Calculated properties

formula, functional, zero-phonon line (ZPL) [eV], Huang–Rhys parameter S, 1/Γ_rad [ns]
charge-neutral OV centre with a single back-site germanium in 3C-SiC, r²SCAN, 1.435, 2.01, 21.1